Computed values

ScCr4Sb2 (space group P42nm) was studied in GGA-PBE, where its highest spin moment of any atom equals 0.880 Bohr magnetons.

YNdO3 (space group P3m1) (same cell size and shape as LaNdO3) was studied in GGA-PBE, where its highest spin moment of any atom equals 2.841 Bohr magnetons.